| compound | symmetry | system | functional | result |
|---|---|---|---|---|
| NaCuS | P4/nmm | - | PBEsol | min. optical phonon freq. at Γ (imag. as negative) 89.34 cm⁻¹ |
| Na3AsS4 | P-421c | on the lattice of Na3AsSe4 | PBE | average distance from each atom to its closest neighbor 2.493 Å; average first-shell bond length around the S site 2.211 Å |